Simulation summary

According to DFT-r2SCAN, Ni3Pt7 in C2/m has an atomic volume of 14.1 Å³ per atom.